Simulation summary

compound; symmetry; functional; ΔE_f [eV atom⁻¹]
O₄Sr₂V; P2₁/c, #14; r2SCAN+U; -2.98